DFT results

PrIn2Cl5 in Pnma, no. 62 / r2SCAN+rVV10 (remark: 4f levels left out) / calculated least direct gap: 2.72 eV
In2NpCl4F2 in C2/m, no. 12 / HSE06 / calculated least direct gap: 2.69 eV
C16H10I2O2 in C2/c, no. 15 / HSE06 / calculated least direct gap: 3.17 eV / calculated band gap with spin-orbit coupling: 3.08 eV / calculated least direct gap with spin-orbit coupling: 3.08 eV
Ba3Sn2O7 in I4/mmm, no. 139 / GW (G0W0@r2SCAN) / calculated least direct gap: 4.30 eV / quasiparticle weight at valence top: 0.76 / quasiparticle weight at conduction bottom: 0.83 / calculated band gap with spin-orbit coupling: 3.97 eV / calculated least direct gap with spin-orbit coupling: 4.25 eV
rhombohedral gallium(III) fluoride / GW (G0W0@r2SCAN) / calculated least direct gap: 10.23 eV / quasiparticle weight at valence top: 0.81 / quasiparticle weight at conduction bottom: 0.88 / calculated band gap with spin-orbit coupling: 10.19 eV / calculated least direct gap with spin-orbit coupling: 10.22 eV; vs measured: band gap = 9.6 eV (rhombohedral), band gap = 9.8 eV
KLi2CrH6 in Pnnm / HSE06 / calculated least direct gap: 3.94 eV
wurtz-kesterite Li2ZnSnSe4 / HSE06 / calculated least direct gap: 2.58 eV / calculated band gap with spin-orbit coupling: 2.46 eV / calculated least direct gap with spin-orbit coupling: 2.46 eV; vs measured: band gap = 2.0 eV (monoclinic), band gap = 1.87 eV (monoclinic)
CsNiAsO4 in R-3, no. 148 / r2SCAN+U / calculated least direct gap: 3.77 eV
BaCuGaP2 in C2/m, no. 12 / HSE06 / calculated least direct gap: 0.66 eV / calculated band gap with spin-orbit coupling: 0.50 eV / calculated least direct gap with spin-orbit coupling: 0.66 eV
CsCuInBr6 in P1, no. 1 / HSE06 / calculated least direct gap: 1.98 eV
CsCuC2 in P42/mmc, no. 131 / HSE06 / calculated least direct gap: 2.82 eV / calculated band gap with spin-orbit coupling: 2.81 eV
Ba2SrRuO6 in Fm-3m / HSE06 / calculated least direct gap: 1.12 eV